Calculated properties

Within PBE0-D3(BJ)//ωB97X-D3(BJ), the formation of the NiBr⁺/O⁻ ion pair in electron collisions with free NiOBr molecules (remark: not checked against measurements; a ground state's spin is unsure) is found to have a thermodynamic threshold (T = 0 K) of 10.86 eV.
Cl diffusing interstitially in zinc-blende gallium phosphide (path: the lowest for long-range travel, charge +1) was studied in DFT (r2SCAN) (remark: a rival form or path lies close; not checked against measurements), where its minimum eigenvalue of ΔPij = Pij(saddle) − ⟨Pij(ground state)⟩, averaged over orientations, P being the elastic dipole tensor (positive for expansion) equals -4.5 eV, its intermediate principal value of the saddle-point elastic dipole tensor relative to the orientation-averaged ground state (positive = expansive) equals 4.5 eV and its highest principal value of the activation elastic dipole tensor (saddle point minus orientation-averaged ground state, positive for expansion) equals 5.1 eV.
A Zn atom (neighbours O at 1.91, 1.91 and 1.99 Å; nearest metal Zn at 2.91 Å; 3.92 Å from the defect) at an O vacancy (charge +2; the missing O was bonded to 2 In, 1 Ga and 1 Zn; nearest metals In at 1.9 Å, Zn at 2.0 Å, Ga at 2.4 Å, In at 2.6 Å and Zn at 3.2 Å) in amorphous In-Ga-Zn oxide (In:Ga:Zn = 1:1:4) was studied in DFT (r2SCAN) (remark: not checked against measurements; a learned potential made the glass; without the cell's charged background, about 0.2 eV higher per unit of positive charge; with the core hole its sign may differ), where its ΔEB(Zn 1s, initial state) with respect to the pristine-film Zn average equals 0.77 eV and its Zn 1s BE shift (initial state only, same atom, defective minus pristine) equals 1.05 eV.
the gas-phase ion-pair formation e⁻ + SiH2MeCl → SiH2Cl⁺ + CH3⁻ + e⁻ was studied in PBE0-D3(BJ)//ωB97X-D3(BJ) (remark: not checked against measurements), where its thermodynamic threshold (T = 0 K) equals 11.79 eV.
H trapped at a vacancy of Al in NbAl3 [I4/mmm] (the lowest of the inequivalent Al sites) was studied in r²SCAN+rVV10 on rescaled r²SCAN geometries (remark: not checked against measurements; it has a very soft mode at the vacancy, so its vibrations are rough), where its common logarithm of the vacancy content per matrix atom that puts half of the H in H–vacancy complexes at 100 °C equals -13.4, its common logarithm of the vacancy content per matrix atom that puts half of the H in H–vacancy complexes at 400 °C equals -8.0 and its common logarithm of the vacancy content per matrix atom that puts half of the H in H–vacancy complexes at 800 °C equals -5.5.
CCHCCHCO adsorbed on the Rh (111) facet was studied in optB88-vdW//rev-vdW-DF2 (remark: the same calculation in rev-vdW-DF2 missed its lab check), where its formation energy referenced to gas-phase CH4, H2O and H2 equals 5.72 eV.
Within hybrid DFT (HSE06), orthorhombic ScPtP [Pnma] (r²SCAN meta-GGA geometry, axes labelled c, a, b from longest to shortest) (remark: its Fermi surface is small, so slight doping could change this greatly) is found to have an average carrier speed at the Fermi level of 4.81 ×10⁵ m/s.
Within PBEsol on r²SCAN geometries, Ag diffusion by exchange with a vacancy in tetragonal Ti2CN [I41/amd] (alloy with ordered site occupancy, diffusing atom at a Ti lattice site, forming a pair with a missing Ti atom) (remark: the same calculation in r2SCAN missed its lab check; diffusion in real samples may be far faster) is found to have an activation energy for diffusion including the vacancy formation energy relative to bulk titanium of 9.61 eV.
Within BEEF-vdW on rev-vdW-DF2 geometries, an ordered monolayer of the thiol C12H10S (R-SH → RS* + ½ H2, R = biphenyl-4-yl) on bare Au(111) substrate (Γ = 3.43 molecules nm⁻², 1/cell) (remark: this kind of calculation missed its lab check; without the metal adatoms that real thiolates bind; such changes were mostly too negative; without the herringbone reconstruction) is found to have a ΔΦ of -0.99 eV.
a vacuum-separated Hf0.5Zr0.5O2 (101) slab containing 8 cation planes and constructed from the non-centrosymmetric orthorhombic structure (space group Pca2_1) (polar c axis, alternating Hf/Zr planes, 2 × (F⁻ added to the positive face, O → F on the negative face) per 37 Å² surface cell) was studied in HSE06 on r²SCAN+rVV10 geometries (remark: not checked against measurements; it may have no barrier to the lower form; only metastable; the k-mesh can miss a band edge), where its surface ionization energy at the positive end of the polarization equals 6.54 eV, its ionization energy (IE) at the face with negative polarization charge equals 7.75 eV, its EA of the positively polarized surface equals 1.78 eV, its EA (negative polar face) equals 2.99 eV and its calculated band gap (counting any surface states) equals 4.8 eV.
cyclo[CH(O)CHCHCHCH] adsorbed on Ru(10-11) was studied in rev-vdW-DF2, where its shortest interfacial O–Ru bond, adsorbate O to surface Ru equals 2.08 Å, its shortest interfacial C–Ru bond, adsorbate C to surface Ru equals 2.13 Å, its O-C bond length of the adsorbed species equals 1.45 Å and its longest C-C bond length in the adsorbate equals 1.53 Å.
Within r²SCAN with spin–orbit coupling + Boltzmann transport with a constant mean free path, tetragonal LaPt2Si2 [P4/nmm] (r²SCAN geometry) (remark: the same calculation in r2SCAN missed its lab check; the mean Hall coefficient's sign depends on the scattering that is assumed; so anisotropic that a polycrystal's value can lie far from the mean) is found to have a weak-field ordinary Hall coefficient at 295 K with the magnetic field along the a axis of -2.83 ×10⁻¹⁰ m³/C, an ordinary Hall coefficient R0 in the low-field limit (T = 295 K, H ∥ c, negative for electrons) of 0.229 ×10⁻¹⁰ m³/C and an ordinary RH at 295 K (low-field limit, directional average, negative if electron-like) of -1.81 ×10⁻¹⁰ m³/C.
Be-doped rock-salt MgO (4 Be replacing Mg in 16 formula units) (lowest arrangement found, stress-free, space group Pmn21) was studied in DFT (PBEsol) (remark: not checked against measurements), where its lowest non-acoustic phonon frequency at the gamma point (32-atom cell, LO-TO splitting omitted) equals 182 cm^-1 and its highest zone-centre optical phonon frequency in the 32-atom cell without LO-TO splitting equals 906 cm^-1.
The reaction O-H* + Ru(cymene)(chd) → O-Ru(chd)(cymene·H)* (Ru(cymene)(chd) = (1,3-cyclohexadiene)(p-cymene)ruthenium) on amorphous TiO2 with 4.1 OH/nm² (A = 1.46 nm² per cell) was studied in r²SCAN+rVV10 (remark: this method missed its lab check on barriers; a lower path may exist; one patch of a glass that a learned potential made), where its activation energy Ea referenced to the adsorbed state equals 1.55 eV and its transition-state energy relative to the separated reactants equals 0.26 eV.
Within HSE06 on r²SCAN geometries, an O atom (bonded to 2 Ga and 2 Zn; to 2 Ga and 1 Zn without the defect; 2.89 Å from the defect) at an O vacancy holding one H (charge -1; as H on metal; the missing O was bonded to 3 Ga; nearest metals Ga at 1.8 Å, Ga at 2.4 Å, Ga at 2.5 Å, Ga at 2.6 Å and Zn at 3.0 Å) in a-Ga-Zn-O (cation ratio Ga:Zn = 2:1) (remark: such values missed their lab check; a learned potential made the glass; metals trap two of the electrons, and in HSE06 such forms are almost never as stable as charge +1) is found to have a C_Q (e²qQ/h) of ¹⁷O of 2.73 MHz.
Within r²SCAN on PBEsol geometries, randomly placed interstitial C atoms in Al3Sc [Pm-3m] (2.9 per 100 lattice sites) is found to have a DOS at EF of 0.30 states/(eV atom).
Within HSE06 on r²SCAN geometries, interstitial Na at the I1 stacking fault on (0001) in hexagonal gallium nitride [P63mc] (charge state +1) (remark: not checked against measurements) is found to have a minimum segregation energy over sites in the planar fault, for the side of the polar fault on which the defect has the lower energy, negative if bound to the fault of 0.934 eV and a dopant segregation energy at the most favorable site near the fault, taken from the side of the polar fault with the lower dopant energy, negative values meaning segregation is favored of 0.002 eV.
Within HSE06-D3(BJ)//r²SCAN+rVV10, the reaction O-H* + Ru(tmm)(CO)3 → O-Ru(CO)3(tmm·H)* (Ru(tmm)(CO)3 = tricarbonyl(trimethylenemethane)ruthenium) at a full inhibitor layer of butanoic acid (bound by nPrCOOH + OH* → C4H7O2* + H2O; 3.4 per nm²) on amorphous SiO2 with 4.1 OH/nm² (A = 1.45 nm² per cell) (remark: not checked against measurements; one patch of a glass that a learned potential made; the slab has a lower form) is found to have a reaction energy to the adsorbed products, relative to the separated reactants of 1.01 eV.
Within r²SCAN-D4/SMD//B3LYP-D4, F⁻-assisted Ge–Si bond oxidation by H2O2 in water for the Ge(SiH3)(OH)2-SiH3 cluster model of SiGe (3 additional explicit water molecules, 1 M preassociated etchant, stepwise oxidation) (remark: this method missed its lab check; no saddle was found, so a constrained structure stands in for it) is found to have a first transition-state free energy referenced to the reactants at infinite separation (silicon–fluorine bond formation, 25 °C) of 40.0 kJ mol⁻¹.
the reaction SiH3SiH2SiH2* → SiH3SiH2* + SiH2* on Ru/Si-terminated CsCl-type RuSi(110) was studied in harmonic transition-state theory on optB88-vdW//rev-vdW-DF2 (remark: the same calculation in rev-vdW-DF2 missed its lab check on barriers; a bond is so stretched that an adsorbate may be little more than its pieces; the barrier may be too low, as DFT didn't follow the whole path), where its log10 of the reverse rate constant in s⁻¹ at 300 °C, per site at unit coverages equals 7.0.
Within r²SCAN-D4//PBE0-D3(BJ), the gas-phase reaction PtMe2(cod) + HF → PtMeF(cod) + CH4 (cod: 1,5-cyclooctadiene) (remark: not checked against measurements; the barrier from the reactants' complex may be much higher) is found to have a single-step enthalpy barrier at 298 K from separated reactants of 61.7 kJ mol⁻¹.
Within r²SCAN with semicore states, an O atom (bonded to 1 In and 2 Ga at 1.85 to 2.28 Å) in reduced-density amorphous InGaZnO4 (ρ = 5.53 g cm⁻³) (quenched, defect-free, sample ID 4) (remark: such values missed their lab check; a learned potential made the glass) is found to have a C_Q (e²qQ/h) of ¹⁷O of 5.64 MHz.
An O atom (bonded to 3 In and 1 Zn; 2.96 Å from the defect) at interstitial H (charge -1; as H on metal; nearest metals Zn at 1.7 Å, In at 1.9 Å, In at 2.9 Å, Zn at 3.1 Å and In at 3.5 Å) in amorphous In-Ga-Zn-O (In:Ga:Zn = 5:1:3) was studied in LAK on r²SCAN geometries (remark: such values missed their lab check; a learned potential made the glass; usually not the lowest form at this charge; includes a lasting rearrangement of the glass), where its C_Q (e²qQ/h) of ¹⁷O equals 1.59 MHz.
the Σ33 (225)[1-10] symmetric tilt grain boundary in fcc Cu was studied in DFT (r2SCAN) (remark: not checked against measurements; may depend on the cell's size), where its work of separation relative to the crystal's relaxed free surfaces equals 3.08 J/m^2.
N2O precursor or reactant on a fluorinated monoclinic ZrO2(-111) surface with 18.0 fluorine atoms per nm² (intact molecule, surface coverage 0.75 nm^-2) was studied in r²SCAN+rVV10 (remark: the surface is metastable, as it has a lower form), where its closest bonding distance of adsorbate O to surface Zr equals 2.71 Å, its largest adsorption-induced change in N-O bond length equals 0.012 Å and its largest change in N-N bond length on adsorption equals -0.007 Å.
Within hybrid DFT (HSE06), interstitial Co in zinc-blende SiGe [F-43m] (an ordered alloy, in its lowest form at each charge) (remark: the spin is unsure; not checked against measurements) is found to have a hydrostatic strain-induced shift in formation energy for charge state q = 0 at ΔV/V = -1.5% of 43 meV, a hydrostatic strain-induced shift in formation energy for charge state q = 0 at ΔV/V = +1.5% of -42 meV, a ΔE^f (q = 0, σ ∥ [110], ε = -1%) of 12 meV and a ΔE^f (q = 0, σ ∥ [110], ε = +1%) of -27 meV.
Within DFT (PBEsol), polar orthorhombic (Pca21) HfO2 with In on 6.25% of the cation sites and Ta on 6.25% of the cation sites (stress-free, one quasi-random Hf28In2Ta2O64 cell, uniform polarization reversal with oxygen crossing the cation planes, through Pbcm) (remark: the same calculation in r2SCAN+rVV10 missed its lab check; real films switch at far lower fields) is found to have an Ec (intrinsic, max. path slope, forward) of 17.8 MV/cm and an intrinsic coercive field from the maximum slope of the switching path, backward of 17.6 MV/cm.
the product complex (PC) for the ligand exchange Ga(CH3)3(g) + Zn(C2H5)2(g) → Ga(C2H5)(CH3)2(g) + Zn(C2H5)(CH3)(g) (in the singlet electronic state) was studied in r²SCAN-D4//ωB97X-D3(BJ) (remark: not checked against measurements), where its enthalpy minus the summed enthalpies of the isolated reactants, all at 298 K equals -35.9 kJ mol⁻¹.
the aqueous-phase reaction between HF and Si(OH)3(OIn(OH)2(H2O)) producing Si(OH)4 and InF(OH)2(H2O) (in pure water, 1 M undissociated molecules, continuum solvation only) was studied in PBE0-D3(BJ)/SMD//B3LYP-D4 (remark: checked against only a few measurements; the continuum hydrates HF too weakly), where its reaction free energy at 25 °C equals -27.6 kJ mol⁻¹.
Within DFT (r2SCAN), interstitial Ta in Si2ON2 [Cmc21] (remark: the spin is unsure; a lower state may be missing) is found to have an on-site magnetic moment of Ta in the +4 charge state, integrated over the PAW sphere of 0.77 μB, an on-site magnetic moment of Ta in the +3 charge state, integrated over the PAW sphere of 1.41 μB, an on-site magnetic moment of Ta in the 0 charge state, integrated over the PAW sphere of 0.56 μB and an on-site magnetic moment of Ta in the -2 charge state, integrated over the PAW sphere of 0.59 μB.
the gas-phase reaction Hf(CH3O)(MeCp)2(CH3) + SiH3OH → Hf(OSiH3)(MeCp)2(CH3) + CH3OH (second reactant: a molecular model of a lone silanol, in its smallest model; surface modeled: silica) was studied in PBE0-D3(BJ)//ωB97X-D3(BJ) (remark: not checked against measurements), where its enthalpy barrier at 298 K with respect to the free reactants on the singlet potential energy surface equals -10.2 kJ mol⁻¹.
Within r²SCAN-D4//ωB97X-D3(BJ), the gas-phase ion-pair formation e⁻ + GaMe(NiPr2) → GaMe⁺ + NiPr2⁻ + e⁻ (remark: not checked against measurements) is found to have a thermodynamic threshold (T = 0 K) of 8.57 eV.